Computed values

At the PBE0 level, PtSe4Zr (#10) (+1.5% uniaxial deformation along [100]) shows a calculated smallest direct gap of 1.505 eV. According to DFT-PBE, GeO4Ti (#65) has a ΔEf of -2.3 eV/atom. At the DFT-PBEsol level, AlGaN2 (#123) shows a cell volume per atom of 9 Å³/atom. At the DFT-PBE level, TaW (#65) shows a length of lattice vector a of 3.240 angstrom, a length of lattice vector b of 4.628 angstrom, a cell parameter along the c axis of 4.541 angstrom, a mass density of 17.79 g/cm3 and a mean nearest-neighbour (NN) spacing of 2.789 angstrom. At the DFT-PBEsol level, Ga2NP (#156) (cell parameters taken from Al2NP) (remark: without LO-TO splitting) shows a maximum zone-center phonon frequency (no LO-TO splitting) of 584 cm⁻¹. According to PBE+D3(BJ), Mo3S4Se4W (#6) (-3% (001) biaxial strain, out-of-plane dimension fixed) has a hole effective mass mh* harmonically averaged over directions of 1.036 m_e, a strain energy Es of 29.18 meV atom⁻¹ and a mean biaxial stress (tension positive) of -8.709 GPa. At the DFT-PBE level, Al3N8V3 (#174) shows a ΔEf of -0.9 eV/atom. At the PET-OMat-S (machine-learned potential) level, GeO4Sn (#216) shows a cell volume per atom of 25 Å³/atom. According to HSE06@PBE, La3NbO7 (#63) (-2.4% uniaxial deformation along [100]) has a calculated band gap of 4.8 eV. As measured, unstrained La3NbO7 (phase not stated) has a band gap of 3.9 eV (powder). At the DFT-PBEsol level, Al2Bi2Ga3Sb3 (#160) ((0001) biaxial strain, ε = -2%) shows a strain energy Es of 8.465 meV atom⁻¹ and a mean biaxial stress (tension positive) of -2.275 GPa. At the DFT-PBE level, BeTe4Zn3 (#8) (ε = +3% along [001], all other strain components zero) shows a calculated smallest direct gap of 1.375 eV. At the PET-MAD-S 1.6 (machine-learned potential) level, Al6P5As (P3m1) shows a ΔEf of -0.7 eV/atom. According to DFT-HSE06, a nanosheet of indium monoiodide (uniaxial strain of +1% in the sheet plane, transverse to the shortest primitive vector) has an ionisation energy of 5.3 eV. According to DFT (LDA), Al2InN3 (#164) has a cell volume per atom of 10 Å³/atom. According to DFT-PBE, AlAs3In2 (#164) has a N(E) within ~0.4 eV of EF of 0.446 states/eV per atom. At the HSE06@PBE level, Mg4SSe2Te (#38) shows a calculated smallest direct gap of 2.642 eV. At the RPBE level, Mg2O6SiTi (#146) (-1% uniaxial deformation along [1-100]) shows a cell volume per atom of 10 Å³/atom. At the DFT-PBEsol level, Al2Cu9Ru (#164) (pressure: 2.5 GPa) shows a cell volume per atom of 12 Å³/atom. According to DFT-PBEsol, CdMgSe2 (#160) has a mass density of 4.502 g/cm3, a mean nearest-neighbour (NN) spacing of 2.588 angstrom, a length of lattice vector a of 4.259 angstrom, a cell parameter along the c axis of 20.76 angstrom and an average Mg-site bond length (4 nearest neighbors) of 2.578 angstrom. At the DFT-PBE level, F5LiNa4 (#139) shows a cell volume per atom of 12 Å³/atom. At the DFT-PBEsol level, Cu6AlGe (Pmm2) (+2% biaxial strain in the (100) plane) shows a calculated band gap of 0.0 eV. According to DFT-r2SCAN, GaSbSe3 (R3m) (at 8 GPa) has a cell volume per atom of 21 Å³/atom. According to DFT-PBE, PdF2-type magnesium difluoride (remark: doubtful) has a hole effective mass mh* harmonically averaged over directions of 3.051 m_e. According to WC, scandium orthotantalate (#65) has a cell volume per atom of 12 Å³/atom.